r²SCAN with a full core hole predicts that an O atom (neighbours Ga at 1.91 Å (which has 5 O), Zn at 1.99 Å (4 O), In at 2.01 Å (5 O)) in amorphous InGaZnO4 (a-InGaZnO4) (pristine structure from quench run 2, 1 eV line broadening, absolute energy scale set by the measured peak of ZnO) (remark: such values missed their lab check; a learned potential made the glass) has an onset energy of the oxygen K-edge NEXAFS spectrum at the 0.25 Mb level of 531.24 eV, a centroid energy of the O K-edge absorption spectrum between 528 and 548 eV of 538.44 eV, an O K-edge XANES peak energy (peak 1 of 3) of 535.8 eV, an O K-edge photoabsorption peak location (no. 2 of 3) of 540.8 eV and an energy of the 3rd of 3 absorption maxima at the oxygen K edge of 543.1 eV.